According to DFT (PBE), LiCuO (space group I4/mmm) (+1.12% shear strain between [110] and [001]) has a mean nearest-neighbour distance of 1.898 Å, a smallest first-neighbour distance of copper of 1.864 Å and a longest Cu–neighbour distance in the first coordination sphere of 1.864 Å.
At the r2SCAN meta-GGA level, RbAu5 intermetallic (space group P6/mmm, hexagonal) (under +1.8% shear between [1-100] and [11-20]) shows a mean nearest-neighbour distance of 2.886 Å, a smallest first-neighbour distance of gold of 2.790 Å and a longest Au–neighbour distance in the first coordination sphere of 2.945 Å.
At the DFT (PBEsol) level, the manganese rhodium nickel germanide MnRhNiGe (space group F-43m, cubic) (in the unit cell of MnRhNiSn) shows a mean nearest-neighbour distance of 2.643 Å and an average of the 8 shortest interatomic distances from the Ge site of 2.643 Å.
According to DFT (PBEsol), Pt2Mo-type MoNi2 (space group Immm, orthorhombic) (+2% biaxial strain in (001), no Poisson relaxation) has a mean nearest-neighbour distance of 2.524 Å, a smallest first-neighbour distance of nickel of 2.524 Å and a longest Ni–neighbour distance in the first coordination sphere of 2.642 Å.
At the DFT (PBEsol) level, ordered LaRu3Si0.5Ge1.5 (space group P-6m2, hexagonal) (-3.6% biaxial strain in (0001), no Poisson relaxation) shows a mean nearest-neighbour distance of 2.533 Å, a smallest first-neighbour distance of lanthanum of 3.124 Å and a longest La–neighbour distance in the first coordination sphere of 3.727 Å.
At the DFT (PBEsol) level, the magnesium aluminum oxide Mg3Al2O6 (space group R3m, rhombohedral) (+1.6% biaxial strain in (0001), no Poisson relaxation) shows a mean nearest-neighbour distance of 1.939 Å, a smallest first-neighbour distance of oxygen of 1.847 Å and a longest O–neighbour distance in the first coordination sphere of 2.061 Å.
According to DFT (PBEsol), Mn3FePd3Ni intermetallic (space group Imm2, orthorhombic) (uniaxial [100] strain of +3%, laterally clamped) (remark: not the ground state) has a mean nearest-neighbour distance of 2.602 Å, a smallest first-neighbour distance of manganese of 2.593 Å and a longest Mn–neighbour distance in the first coordination sphere of 2.818 Å.
At the DFT-LDA level, Fe3RhN (space group Pm-3m) (+1.6% biaxial strain in the (111) plane, other dimensions held) shows a mean nearest-neighbour distance of 2.029 Å, a smallest first-neighbour distance of rhodium of 2.640 Å and a longest Rh–neighbour distance in the first coordination sphere of 2.667 Å.
According to PBE+D3(BJ), β-GaSe (-2.25% biaxial strain in (0001), no Poisson relaxation) has a mean nearest-neighbour distance of 2.450 Å, a smallest first-neighbour distance of gallium of 2.442 Å and a longest Ga–neighbour distance in the first coordination sphere of 2.458 Å.
According to r2SCAN+D3(BJ), Bi5Sb3Se12 (space group Pm) (+5.4% shear strain between [100] and [010]) has a mean nearest-neighbour distance of 2.720 Å, a smallest first-neighbour distance of selenium of 2.614 Å and a longest Se–neighbour distance in the first coordination sphere of 3.304 Å.
At the DFT-LDA level, the gadolinium aluminum oxide GdAlO3 (space group P3m1, trigonal) (in the unit cell of GdScO3) shows a mean nearest-neighbour distance of 2.020 Å and an average of the 4 shortest interatomic distances from the Al site of 1.970 Å.
According to r2SCAN meta-GGA, the scandium tantalum oxide ScTaO4 (space group Cmc21, orthorhombic) (uniaxial [100] strain of +2.4%, laterally clamped) has a mean nearest-neighbour distance of 1.972 Å, a smallest first-neighbour distance of scandium of 2.096 Å and a longest Sc–neighbour distance in the first coordination sphere of 2.607 Å.
According to DFT (PBE), FePtB2 (space group Amm2) (on the lattice of FeNiB2) has a mean nearest-neighbour distance of 1.928 Å and an average of the 7 shortest interatomic distances from the Pt site of 2.165 Å.
According to DFT (PBEsol), ordered BaZr0.5Ti0.5O3 (space group P4/mmm, tetragonal) (+2% biaxial strain in (100), no Poisson relaxation) has a mean nearest-neighbour distance of 2.199 Å, a smallest first-neighbour distance of barium of 2.878 Å and a longest Ba–neighbour distance in the first coordination sphere of 2.937 Å.
According to DFT (PBEsol), Cu2NiAl intermetallic (space group Fm-3m, cubic) (in the unit cell of Cu2NiSn) has a mean nearest-neighbour distance of 2.590 Å and an average of the 8 shortest interatomic distances from the Al site of 2.590 Å.
According to DFT (PBEsol), a 2D sheet of manganese bismuth telluride MnBi2Te4 (-0.8% in-plane biaxial strain) has a mean nearest-neighbour distance of 2.944 Å, a distance between the outermost atomic planes of 10.85 Å, a smallest first-neighbour distance of tellurium of 2.862 Å and a longest Te–neighbour distance in the first coordination sphere of 3.007 Å.